Calculated properties

We ran r2SCAN on r2SCAN+rVV10 geometries on a free-standing (001) slab of monoclinic (P21/c) HfO2 with 6 cation layers (2×1 cell, bare, doped with 2 Sm for Hf and 1 O vacancy per 53 Å² cell, dopants in the outermost cation layer) (remark: the same calculation in r2SCAN+rVV10 missed its lab check; includes a lasting rearrangement of the host; the doped film is only metastable with the dopants in the middle) and found that its Sm dopant segregation energy from the center of the film (negative favors segregation) is -1.313 eV per Sm.